When MgHfFe2Pt2 (Imm2, orthorhombic) is calculated with MACE-MPA-0 (machine-learned potential), the E_f is -0.5 eV per atom.